Relaxed structures from a DFT study of interstitial H near the interface of Hf0.5Zr0.5O2/SiO2 on Si(001)

They can include metastable forms and reference structures, such as a clean host or a free molecule. Learned potentials proposed many of the starting structures, and made any amorphous part.

A periodic cell (H5Hf17O130Si122Zr16, charge -1), relaxed in HSE06:
290
Lattice="10.8885 0 0 0 10.8885 0 1.0861 -0.355 38.0228" pbc="T T T"
O 2.871 2.712 0.191
O 8.334 8.105 0.24
Si 4.044 3.84 0.304
Si 9.477 9.258 0.269
Si 1.607 1.716 0.435
Si 2.019 7.045 0.372
Si 4.121 9.385 0.442
Si 7.214 6.964 0.508
Si 7.519 1.788 0.581
Si 9.189 3.562 0.632
Si 0.257 8.137 1.547
Si 2.84 0.043 1.635
Si 8.496 0.007 1.719
Si 5.686 2.77 1.67
Si 3.035 5.454 1.723
Si 8.317 5.374 1.812
Si 5.647 8.183 1.759
Si 0.113 2.748 1.869
Si 4.286 1.367 2.991
Si 9.8 6.783 3.002
Si 1.541 9.516 3.009
Si 1.573 4.147 3.076
Si 4.352 6.789 3.135
Si 7.05 9.562 3.055
Si 9.794 1.278 3.202
Si 6.938 4.091 3.172
Si 5.643 0.013 4.391
Si 2.94 2.729 4.382
Si 8.362 2.691 4.446
Si 0.226 5.476 4.444
Si 2.925 8.175 4.392
Si 8.418 8.153 4.372
Si 5.654 5.454 4.543
Si 0.267 10.82 4.5
Si 6.994 1.347 5.788
Si 1.619 1.358 5.79
Si 4.261 4.067 5.809
Si 9.747 4.076 5.777
Si 1.58 6.829 5.786
Si 7.072 6.823 5.807
Si 4.299 9.528 5.767
Si 9.747 9.481 5.801
Si 8.373 -0.021 7.118
Si 0.226 2.712 7.134
Si 5.648 2.714 7.14
Si 2.92 5.456 7.139
Si 5.675 8.176 7.14
Si 2.964 0.004 7.159
Si 8.405 5.433 7.163
Si 0.217 8.141 7.166
Si 9.729 1.344 8.476
Si 4.327 1.363 8.525
Si 1.573 4.097 8.495
Si 7.011 4.066 8.496
Si 4.308 6.793 8.492
Si 9.757 6.788 8.539
Si 1.584 9.512 8.495
Si 7.041 9.528 8.509
Si 11.069 -0.04 9.824
Si 8.358 2.689 9.848
Si 2.97 2.769 9.839
Si 5.705 0.008 9.869
Si 5.661 5.428 9.859
Si 11.108 5.423 9.888
Si 2.964 8.165 9.853
Si 8.379 8.152 9.881
Si 1.576 1.359 11.066
Si 9.69 4.064 11.196
Si 1.601 6.803 11.212
Si 7 6.789 11.228
Si 4.366 9.517 11.197
Si 7.038 1.344 11.286
Si 4.333 4.09 11.275
Si 9.722 9.515 11.26
Si 2.979 0.068 12.399
Si 11.072 2.632 12.42
Si 8.341 5.427 12.586
Si 2.984 5.506 12.602
Si 5.69 8.16 12.629
Si 11.125 8.151 12.571
Si 8.341 -0.062 12.681
Si 5.693 2.715 12.663
Si 1.542 4.025 13.686
Si 1.687 9.582 13.74
Si 4.291 1.296 13.925
Si 9.8 1.295 13.909
Si 9.743 6.792 13.918
Si 7.021 4.09 14.061
Si 4.271 6.904 14.057
Si 7.016 9.461 14.139
Si 0.572 0.161 15.149
Si 2.63 2.508 15.052
Si 10.946 5.154 15.052
Si 8.747 2.913 15.2
Si 3.304 8.77 15.222
Si 5.118 10.388 15.226
Si 5.862 5.754 15.339
Si 8.26 7.835 15.445
O 1.571 1.378 15.558
O 9.859 4.047 15.635
O 7.087 6.75 15.738
H 0.853 5.775 16.13
O 3.025 3.323 16.393
O 8.261 2.104 16.534
H 5.403 -0.069 16.622
O 11.227 10.25 16.555
O 2.525 8.686 16.685
O 5.122 5.443 16.75
O 8.947 8.112 16.909
Si 1.313 9.378 17.542
O 6.45 3.477 17.66
Si 2.566 3.38 17.949
O 10.057 5.936 17.94
Si 7.852 2.718 17.986
O 1.056 4.005 18.068
Si 5.334 4.572 18.095
Si 9.815 7.52 18.163
O 11.258 8.243 18.188
O 9.185 3.542 18.444
O 2.602 1.9 18.557
O 3.838 4.166 18.602
Si 10.484 4.523 18.63
O 1.956 10.277 18.713
O 7.423 1.632 19.068
O 6.057 5.315 19.316
H 5.497 7.934 19.27
Si 2.013 0.782 19.552
O 9.045 7.764 19.58
O 11.382 1.254 19.893
O 6.559 10.257 20.104
O 10.684 4.763 20.199
Si 7.469 0.667 20.366
O 9.057 0.325 20.516
O 2.853 0.664 20.906
Si 6.383 5.074 20.875
Hf 5.907 8.592 20.917
Si 10.351 1.06 21.101
O 7.831 4.464 21.194
Si 9.17 8.012 21.187
O 5.249 4.099 21.519
O 6.313 6.563 21.515
O 10.325 8.969 21.614
O 7.049 1.358 21.747
O 3.351 5.864 21.714
O 10.053 2.456 21.934
Zr 9.736 4.511 21.864
O 7.751 8.515 21.864
O 4.231 8.37 22.022
O 9.311 6.614 22.053
O 1.624 7.808 22.133
O 2.816 3.24 22.248
Si 3.883 4.434 22.28
O 10.987 0.307 22.383
Si 3.072 7.282 22.428
O 4.985 -0.159 22.735
Hf 3.211 1.067 22.818
Zr 0.677 9.274 23.148
O 11.294 4.853 23.198
Zr 7.557 6.719 23.33
O 2.518 10.051 23.405
Hf 6.454 0.991 23.594
O 1.586 1.856 23.801
O 4.851 2.201 23.761
O 3.808 4.71 23.922
O 6.466 5.092 23.881
Hf 10.438 1.602 23.988
O 8.855 4.942 23.974
O 8.409 2.088 24.085
O 3.343 7.281 24.092
O 5.89 7.663 24.132
Zr 4.476 9.306 24.124
Hf 1.848 3.855 24.225
O 11.464 7.87 24.691
O 10.605 -0.203 24.806
Zr 10.424 6.067 24.788
O 8.716 7.497 24.824
O 6.312 10.203 24.844
Hf 5.043 6.005 25.046
Zr 7.522 3.69 25.067
O 3.75 0.43 25.19
O 10.984 3.138 25.322
O 1.377 5.543 25.518
O 6.563 1.726 25.629
Zr 4.532 2.306 25.863
O 2.682 3.088 25.988
O 5.603 4.115 26.007
Hf 2.153 7.383 26.036
O 3.696 8.843 26.046
O 6.699 6.335 26.411
O 3.758 6.112 26.577
O 8.617 9.792 26.599
O 9.762 6.041 26.666
Zr 6.827 -0.185 26.761
Hf 8.294 7.626 26.827
Hf 10.531 10.488 26.834
O 1.456 0.829 26.941
O 1.259 9.163 26.928
O 7.981 3.787 26.988
Zr 3.031 10.521 26.953
O 9.937 1.512 27.131
Hf 0.912 2.768 27.204
O 4.726 0.905 27.457
O 6.486 8.877 27.618
Zr 6.484 4.954 27.947
O 1.89 6.924 28.106
O 9.957 7.954 28.11
O 7.285 1.144 28.25
O 10.375 3.958 28.281
O 2.221 3.817 28.411
Hf 8.859 2.54 28.455
O 4.904 3.644 28.477
Zr 3.329 5.527 28.544
O 8.013 6.2 28.625
Hf 9.94 5.905 28.811
O 5.188 6.432 28.924
O 2.779 9.722 28.946
O 10.614 10.365 28.942
Zr 11.707 8.549 29.04
Zr 5.604 1.875 29.269
Hf 5.763 8.373 29.445
O 0.913 1.9 29.469
O 7.275 3.477 29.493
O 5.398 10.497 29.761
O 3.726 1.523 29.988
O 11.062 6.969 30.2
Hf 2.363 2.995 30.279
O 9.244 1.899 30.352
O 2.921 5.128 30.455
O 7.364 8.249 30.454
Hf 3.586 10.38 30.595
Zr 10.879 0.519 30.655
O 9.537 4.675 30.853
O 4.412 8.494 30.98
O 0.917 9.387 30.967
O 5.843 2.519 31.35
Zr 7.912 3.264 31.477
O 1.966 0.87 31.708
O 1.064 3.723 31.734
Si 7.714 8.45 32.011
Si 10.584 4.521 32.056
O 3.504 3.403 32.161
O 7.09 4.963 32.189
Hf 11.165 7.887 32.203
O 2.402 7.24 32.348
O 9.177 7.9 32.273
O 9.887 0.135 32.38
O 7.469 9.994 32.401
Zr 2.515 5.211 32.536
Si 4.827 2.623 32.614
O 7.823 1.745 32.741
O 11.231 5.842 32.707
O 3.236 9.866 32.795
O 6.528 7.632 32.855
Si 8.417 0.28 33.015
O 4.261 1.155 33.028
Hf 4.074 7.981 33.022
Si 2.759 0.496 33.089
O 4.758 5.99 33.054
O 9.815 3.61 33.193
Si 6.401 5.984 33.192
O 5.428 3.34 33.955
O 11.197 8.722 34.019
O 1.937 0.793 34.417
O 2.451 5.246 34.504
O 8.265 0.088 34.641
O 7.208 5.875 34.61
Si 10.013 3.453 34.837
O 3.439 7.661 34.904
O 11.532 2.896 35.21
O 8.826 2.516 35.371
O 9.646 4.917 35.409
O 9.284 7.47 35.359
Si 10.776 8.151 35.449
Si 1.972 1.955 35.55
O 3.498 2.545 35.462
Si 5.121 2.809 35.472
Si 2.474 6.499 35.519
O 6.221 1.598 35.622
Si 8.503 6.072 35.574
Si 7.83 1.263 35.652
O 11.857 7.016 35.84
O 5.446 3.802 36.731
O 10.812 9.228 36.703
O 1.888 1.255 37.014
O 2.902 5.92 36.984
O 7.877 6.011 37.076
O 8.162 0.801 37.158
H 10.759 3.633 37.329
H 5.858 9.604 37.258
O 4.122 7.902 37.998

A periodic cell (H9Hf34O260Si244Zr32, charge +1), relaxed in HSE06:
579
Lattice="10.8885 10.8885 0 -10.8885 10.8885 0 1.0861 -0.355 38.0228" pbc="T T T"
O -2.564 8.112 0.215
O -8.032 13.615 0.155
O 2.856 13.615 0.151
O -2.563 19.001 0.213
Si -1.422 9.266 0.278
Si -6.855 14.737 0.298
Si 4.033 14.737 0.294
Si -1.421 20.154 0.275
Si 1.6 1.726 0.425
Si 2.011 7.056 0.389
Si -6.781 9.39 0.438
Si 4.109 9.392 0.439
Si 1.599 12.615 0.422
Si 2.011 17.942 0.386
Si -3.679 6.971 0.507
Si -3.678 17.86 0.506
Si -1.709 3.573 0.627
Si -3.379 12.686 0.59
Si 7.508 12.685 0.59
Si -1.709 14.463 0.626
Si 0.246 8.148 1.558
Si -8.058 10.943 1.631
Si 2.83 10.945 1.631
Si 0.246 19.036 1.556
Si 3.028 5.46 1.728
Si -2.406 10.904 1.726
Si 8.483 10.903 1.724
Si -5.216 13.669 1.67
Si 5.672 13.669 1.669
Si 3.028 16.347 1.726
Si -2.575 5.385 1.813
Si -5.251 8.191 1.754
Si 5.638 8.192 1.753
Si -2.575 16.274 1.812
Si 0.104 2.761 1.859
Si 0.105 13.649 1.858
Si -1.101 6.796 3.006
Si -9.361 9.536 3.006
Si 1.528 9.537 3.007
Si -6.618 12.269 2.988
Si 4.27 12.27 2.988
Si -1.1 17.684 3.005
Si 1.558 4.159 3.074
Si -6.547 6.801 3.132
Si 4.343 6.803 3.133
Si -3.856 9.571 3.055
Si 7.033 9.571 3.054
Si 1.559 15.047 3.073
Si -1.105 1.294 3.197
Si -3.966 4.11 3.166
Si -1.104 12.183 3.197
Si -3.965 14.998 3.165
Si -2.541 2.709 4.441
Si 0.212 5.489 4.447
Si -7.978 8.192 4.39
Si -2.485 8.167 4.377
Si 2.911 8.193 4.39
Si -5.26 10.917 4.39
Si 5.628 10.917 4.389
Si -7.962 13.63 4.384
Si -2.541 13.599 4.44
Si 2.926 13.631 4.385
Si 0.212 16.378 4.446
Si -2.485 19.055 4.376
Si -5.248 5.469 4.543
Si 5.642 5.47 4.542
Si -10.634 10.838 4.501
Si 0.255 10.839 4.502
Si -1.16 4.094 5.776
Si 4.248 4.086 5.806
Si -3.835 6.839 5.808
Si 1.566 6.849 5.783
Si 7.054 6.839 5.808
Si -6.607 9.547 5.764
Si -1.156 9.501 5.799
Si 4.282 9.547 5.765
Si -9.286 12.263 5.79
Si -3.91 12.256 5.782
Si 1.602 12.264 5.792
Si 6.978 12.255 5.783
Si -1.16 14.983 5.777
Si 4.247 14.974 5.808
Si 1.565 17.737 5.783
Si -1.156 20.389 5.799
Si 0.209 2.731 7.133
Si 2.907 5.476 7.138
Si -5.232 8.196 7.14
Si 5.657 8.195 7.14
Si -2.53 10.891 7.115
Si 8.359 10.889 7.116
Si -5.255 13.623 7.141
Si 0.208 13.621 7.135
Si 5.632 13.62 7.142
Si 2.905 16.365 7.139
Si -2.5 5.452 7.166
Si 0.203 8.162 7.167
Si -7.941 10.911 7.163
Si 2.948 10.91 7.163
Si -2.501 16.341 7.168
Si 0.202 19.05 7.168
Si -1.178 1.366 8.475
Si -3.896 4.087 8.497
Si 1.555 4.12 8.489
Si -6.601 6.817 8.492
Si -1.15 6.813 8.537
Si 4.289 6.815 8.492
Si -9.325 9.536 8.499
Si 1.565 9.534 8.5
Si -3.868 9.555 8.502
Si 7.022 9.552 8.503
Si -6.581 12.275 8.524
Si -1.179 12.256 8.477
Si 4.308 12.272 8.527
Si -3.896 14.976 8.499
Si 1.553 15.009 8.492
Si -1.151 17.701 8.54
Si 2.945 2.791 9.839
Si 0.162 10.874 9.829
Si 11.05 10.875 9.831
Si 2.944 13.678 9.839
Si 0.206 5.448 9.884
Si -5.249 5.452 9.859
Si 5.641 5.452 9.863
Si -7.945 8.188 9.859
Si -2.528 8.186 9.876
Si 2.946 8.186 9.859
Si 8.36 8.184 9.881
Si -5.202 10.922 9.869
Si 5.687 10.916 9.871
Si -2.547 13.602 9.856
Si 8.341 13.6 9.852
Si 0.202 16.336 9.888
Si 1.552 1.387 11.075
Si 1.551 12.274 11.075
Si -1.209 4.091 11.189
Si -3.912 6.828 11.211
Si 1.578 6.827 11.219
Si 6.98 6.824 11.22
Si -6.546 9.548 11.194
Si 4.348 9.538 11.2
Si -1.211 14.98 11.198
Si 1.575 17.718 11.218
Si 4.306 4.113 11.273
Si -1.191 9.546 11.264
Si 9.699 9.547 11.268
Si -3.871 12.256 11.289
Si 7.02 12.252 11.285
Si 4.306 15.003 11.27
Si 0.163 2.663 12.434
Si -7.932 10.984 12.407
Si 2.957 10.978 12.4
Si 0.162 13.548 12.436
Si -2.556 5.476 12.557
Si 2.957 5.526 12.609
Si -5.22 8.195 12.623
Si 0.21 8.18 12.576
Si 5.674 8.185 12.636
Si -2.559 16.361 12.573
Si 2.953 16.414 12.604
Si 0.21 19.069 12.582
Si -2.566 10.859 12.697
Si 8.321 10.859 12.701
Si -5.221 13.629 12.659
Si 5.667 13.623 12.65
Si 1.517 4.055 13.708
Si -9.234 9.615 13.748
Si 1.657 9.609 13.743
Si 1.519 14.941 13.707
Si -1.176 6.825 13.925
Si -6.621 12.218 13.931
Si -1.117 12.219 13.934
Si 4.27 12.209 13.923
Si 9.775 12.223 13.932
Si -1.17 17.712 13.932
Si -6.652 6.945 14.037
Si -3.886 15.024 14.024
Si 7.004 15.029 14.002
Si 4.246 6.928 14.055
Si -3.901 9.49 14.142
Si 6.996 9.485 14.152
Si 2.606 2.533 15.068
Si 0.03 5.193 15.064
Si 2.61 13.41 15.057
Si 0.03 16.073 15.067
Si 0.552 0.197 15.167
Si -2.174 2.997 15.173
Si -7.617 8.799 15.224
Si 3.271 8.785 15.215
Si -5.798 10.418 15.229
Si 5.088 10.41 15.226
Si 0.551 11.079 15.16
Si -2.181 13.868 15.191
Si -5.047 5.784 15.281
Si 5.848 5.776 15.325
Si -2.672 7.855 15.453
Si 8.231 7.854 15.471
O 1.552 1.408 15.607
O 1.553 12.289 15.594
O -1.061 4.099 15.693
O -1.063 14.98 15.674
O -3.845 6.77 15.783
O 7.053 6.775 15.783
H 0.81 5.82 16.154
H 0.815 16.698 16.154
O 3.013 3.346 16.419
O 3.029 14.205 16.412
O -2.754 13.113 16.524
O 8.138 13.135 16.517
O 0.32 10.269 16.571
H -5.512 10.84 16.631
H 5.365 10.839 16.628
O 0.313 21.163 16.576
O 5.122 5.402 16.737
O 2.493 8.667 16.689
O 5.082 16.271 16.671
O 2.501 19.583 16.703
O -1.993 8.129 16.938
O -1.984 19.008 16.958
Si 1.294 9.384 17.534
Si 1.287 20.282 17.546
Si 2.534 14.274 17.946
Si 2.551 3.407 17.961
O -0.878 5.966 18.003
Si -3.062 13.623 18.024
Si 7.785 13.623 17.998
O -4.473 14.412 17.957
O 6.405 14.464 17.975
O -0.863 16.838 18.002
O 1.009 3.989 18.082
Si 5.282 4.656 18.148
O 1.016 14.868 18.058
Si 5.225 15.566 18.095
Si -1.114 7.564 18.182
O 0.332 8.277 18.221
Si -1.1 18.428 18.197
O 0.34 19.161 18.223
O -1.715 14.412 18.501
O 2.63 1.938 18.599
O -1.803 3.597 18.562
O 3.776 4.25 18.639
Si -0.424 4.545 18.632
O 2.634 12.81 18.594
O 3.753 15.133 18.622
Si -0.423 15.408 18.635
O -8.941 10.294 18.721
O 1.977 10.27 18.704
O -3.406 12.401 18.998
O 7.444 12.415 18.981
O 5.917 5.574 19.324
O -5.077 5.662 19.255
Si 2.056 11.653 19.542
O -1.89 7.814 19.616
Si -8.842 11.678 19.555
O -1.859 18.673 19.641
O 0.548 1.297 19.949
H -2.748 4.277 19.918
O 0.547 12.129 19.924
O -4.254 10.114 20.014
O 6.655 10.12 20.019
O -0.224 4.759 20.215
O -0.179 15.633 20.211
Si -3.364 11.459 20.291
Si 7.507 11.483 20.292
O -1.779 11.13 20.5
O 9.102 11.217 20.502
Si -4.611 5.285 20.745
O -3.107 4.551 20.787
Si -4.511 16.109 20.837
O -7.968 11.52 20.9
O 2.929 11.498 20.888
Si -0.516 1.081 21.116
Si -0.511 11.909 21.095
O -3.06 15.477 21.124
Si -1.713 8.018 21.216
Si -1.667 18.91 21.236
Hf -4.902 8.847 21.347
Hf 6.009 8.82 21.334
O -4.484 6.686 21.51
O 6.365 6.696 21.529
O -5.593 15.071 21.491
O 5.301 15.1 21.466
O -0.501 19.877 21.613
O 3.282 5.787 21.737
O -0.512 8.906 21.652
O -3.818 12.124 21.682
O 7.039 12.174 21.665
O 3.272 16.679 21.714
Zr -1.153 15.372 21.837
O -0.842 2.488 21.942
O -6.736 8.255 21.904
O -0.848 13.303 21.923
Zr -0.984 4.545 21.96
O -1.648 6.568 22.011
O 4.165 8.266 21.96
O 7.874 8.593 22.05
O -3.033 8.605 22.065
O -1.534 17.507 22.093
O 2.874 3.178 22.244
O 1.576 7.706 22.221
O 2.878 14.062 22.202
Si 3.9 15.287 22.24
O 1.561 18.604 22.207
Si 3.915 4.396 22.263
O 0.109 0.326 22.407
Si 3.044 7.21 22.446
O 0.131 11.158 22.383
Si 3.029 18.106 22.422
O -5.481 10.3 22.632
O 5.447 10.281 22.625
Hf 3.148 11.946 22.799
Hf -7.727 11.957 22.811
O 0.513 4.879 23.183
Zr 0.704 9.235 23.184
O 0.413 15.696 23.179
Zr 0.698 20.143 23.167
O -8.293 9.998 23.316
O 2.597 9.989 23.325
Zr -3.277 6.718 23.416
Zr -3.281 17.548 23.361
Hf -4.289 11.768 23.581
Hf 6.593 11.771 23.569
O -5.983 12.842 23.634
O 4.895 12.835 23.608
O 1.597 12.729 23.742
O 1.608 1.84 23.785
O -4.362 5.064 23.85
O 3.874 4.623 23.919
O -1.966 4.898 23.946
O 3.87 15.512 23.888
O -4.397 15.933 23.877
Hf -0.432 1.563 24.037
Hf -0.44 12.449 23.986
O -2.464 12.889 24.044
O 8.433 12.884 24.043
O -2.012 15.785 23.973
O 3.37 7.227 24.114
O -4.996 7.649 24.088
O 5.904 7.637 24.106
O 3.367 18.127 24.088
Zr -6.45 9.242 24.197
Zr 4.461 9.224 24.179
Hf 1.858 14.734 24.218
Hf 1.911 3.831 24.276
O 0.605 7.823 24.748
O 0.601 18.745 24.721
O -0.239 10.647 24.803
O 10.66 10.646 24.815
Zr -0.443 16.935 24.778
O -2.145 18.352 24.832
Zr -0.429 6.025 24.881
O -2.114 7.464 24.869
O -4.627 10.18 24.946
O 6.255 10.192 24.947
Hf 5.058 16.831 25.034
Hf 5.075 5.953 25.055
O -7.155 11.222 25.134
O 3.725 11.234 25.128
Zr -3.353 14.532 25.077
Zr 7.523 14.521 25.075
O 0.137 3.127 25.315
O 0.133 13.97 25.302
O 1.408 16.389 25.489
O 1.425 5.487 25.551
O -4.286 12.589 25.584
O 6.588 12.612 25.559
Zr -6.308 13.096 25.797
Zr 4.549 13.098 25.771
O 2.723 13.92 25.938
O 2.74 3.018 25.975
O -5.274 14.926 25.984
O 5.606 14.937 25.951
Hf 2.193 7.339 26.092
O -7.171 8.787 26.095
O 3.733 8.794 26.095
Hf 2.165 18.222 26.072
O -4.158 6.289 26.366
O 6.731 6.282 26.384
O 3.798 6.06 26.584
O -2.242 9.765 26.605
O 8.641 9.767 26.589
O 3.785 16.951 26.559
O -1.09 5.994 26.713
O -1.071 16.906 26.658
Hf 8.33 7.591 26.844
Zr 6.841 10.641 26.822
Zr -4.039 10.652 26.826
O 1.481 0.798 26.93
Hf -2.572 7.606 26.889
O 1.291 9.134 26.946
Hf 10.548 10.45 26.866
Hf -0.33 10.462 26.855
O 1.485 11.684 26.924
O 1.29 20.026 26.945
O -2.881 3.766 26.962
Zr -7.853 10.485 26.99
Zr 3.042 10.487 26.987
O -2.876 14.652 26.975
O -0.931 1.489 27.106
O -0.928 12.375 27.122
Hf 0.947 2.734 27.249
Hf 0.946 13.622 27.214
O -6.149 11.778 27.407
O 4.732 11.792 27.396
O -4.337 8.809 27.636
O 6.545 8.811 27.629
Zr -4.374 4.943 27.948
Zr -4.363 15.822 27.959
O 1.95 6.908 28.131
O -0.914 7.918 28.137
O 1.917 17.774 28.108
O -0.902 18.825 28.106
O -3.59 12.043 28.243
O 7.291 12.044 28.229
O -0.489 3.932 28.286
O -0.476 14.825 28.264
O 2.264 3.782 28.405
O 2.271 14.657 28.386
Hf -1.989 13.41 28.469
Hf 8.888 13.401 28.462
O -5.951 14.551 28.506
O 4.938 14.559 28.486
Zr 3.385 5.486 28.579
O -2.866 6.195 28.621
Zr 3.371 16.369 28.561
O -2.837 17.075 28.605
Hf -0.907 16.764 28.826
Hf -0.933 5.865 28.877
O -5.668 6.41 28.908
O 5.237 6.407 28.927
O -0.254 10.339 28.937
O 10.631 10.347 28.942
O -8.102 9.719 28.965
O 2.784 9.73 28.966
Zr 0.841 8.521 29.07
Zr 0.84 19.412 29.065
Zr -5.257 12.785 29.281
Zr 5.624 12.788 29.265
O 0.933 1.878 29.432
O 0.925 12.766 29.434
Hf -5.097 8.339 29.474
Hf 5.799 8.341 29.47
O -3.571 14.364 29.484
O 7.316 14.369 29.473
O -5.459 10.47 29.708
O 5.431 10.479 29.698
O -7.13 12.4 29.963
O 3.757 12.406 29.956
O 0.212 6.931 30.207
O 0.204 17.831 30.195
Hf 2.375 2.968 30.295
O -1.617 12.769 30.348
O 9.271 12.774 30.342
Hf 2.366 13.856 30.283
O 2.919 15.985 30.44
O 2.936 5.091 30.458
O -3.493 8.217 30.468
O 7.402 8.22 30.463
Hf -7.25 10.374 30.602
Hf 3.643 10.379 30.599
Zr 0.011 11.382 30.667
Zr 10.902 11.386 30.672
O -1.326 4.681 30.834
O -1.32 15.559 30.821
O -6.448 8.486 30.979
O 4.445 8.493 30.976
O 0.898 9.364 30.977
O 0.901 20.258 30.975
O -5.03 13.41 31.333
O 5.859 13.411 31.323
Zr -2.95 14.149 31.498
Zr 7.931 14.147 31.493
O 1.985 0.866 31.678
O 1.069 3.699 31.73
O 1.986 11.75 31.672
O 1.073 14.585 31.732
Si -3.151 8.422 32.031
Si 7.737 8.423 32.028
Si -0.29 15.398 32.044
Si -0.29 4.512 32.055
O 3.517 14.272 32.142
O 3.512 3.375 32.158
O -3.793 4.953 32.173
Hf 0.296 7.872 32.246
O -3.791 15.843 32.175
Hf 0.294 18.761 32.239
O 2.424 7.22 32.343
O -1.692 7.859 32.279
O 2.423 18.108 32.341
O -1.692 18.752 32.282
O -3.392 9.969 32.4
O 7.493 9.97 32.397
O -0.988 11.019 32.377
O 9.897 11.023 32.375
Zr 2.536 5.191 32.566
Si -6.043 13.494 32.608
Si 4.844 13.497 32.599
Zr 2.534 16.079 32.558
O 0.364 5.822 32.715
O -3.065 12.609 32.714
O 7.82 12.61 32.711
O 0.363 16.712 32.701
O -7.656 9.85 32.769
O 3.234 9.85 32.769
O -4.353 7.613 32.859
O 6.534 7.614 32.854
O 4.763 5.973 33.048
Hf -6.807 7.965 33.049
Hf 4.084 7.967 33.046
Si -2.46 11.152 33.022
Si 8.424 11.153 33.02
O -6.604 12.007 32.97
O 4.281 12.011 32.96
O 4.763 16.862 33.048
Si -8.118 11.373 33.074
Si 2.769 11.373 33.07
O -1.095 3.604 33.165
Si -4.48 5.964 33.196
Si 6.408 5.965 33.195
O -1.095 14.495 33.16
O -5.446 14.21 33.942
O 5.441 14.209 33.935
O 0.311 8.73 34.027
O 0.312 19.616 34.023
O 1.944 0.791 34.389
O 1.944 11.681 34.385
O 2.464 5.242 34.514
O 2.46 16.13 34.506
O -3.673 5.851 34.604
O -2.619 10.972 34.639
O 8.267 10.973 34.638
O -3.676 16.744 34.604
Si -0.881 3.445 34.827
Si -0.882 14.335 34.822
O 3.439 7.651 34.901
O 3.436 18.537 34.902
O 0.642 2.887 35.168
O 0.641 13.777 35.165
O -1.606 7.467 35.341
O -2.075 13.402 35.336
O 8.813 13.401 35.339
O -1.607 18.358 35.339
O 3.5 2.538 35.419
O -1.235 4.915 35.381
O 3.499 13.428 35.414
O -1.237 15.805 35.377
Si 1.974 1.951 35.534
Si 2.47 6.495 35.539
Si -0.119 8.153 35.463
Si 1.972 12.841 35.53
Si -5.765 13.691 35.472
Si 5.122 13.691 35.467
Si 2.466 17.38 35.536
Si -0.12 19.041 35.46
Si -2.38 6.066 35.576
O -4.67 12.475 35.608
O 6.216 12.475 35.603
Si -2.381 16.956 35.575
Si -3.06 12.148 35.656
Si 7.826 12.148 35.656
O 0.962 7.009 35.819
O 0.959 17.895 35.817
O -0.074 9.23 36.705
O -5.445 14.692 36.717
O 5.442 14.692 36.712
O -0.072 20.118 36.701
O 1.887 1.256 36.992
O 2.892 5.923 36.996
O 1.887 12.146 36.988
O 2.889 16.809 36.993
O -3.005 6.004 37.07
O -3.004 16.892 37.069
H -5.05 9.608 37.249
H 5.839 9.609 37.249
O -2.722 11.7 37.157
O 8.162 11.699 37.157
H -0.152 3.638 37.315
H -0.153 14.526 37.313
O -6.781 7.907 37.986
O 4.107 7.91 37.989
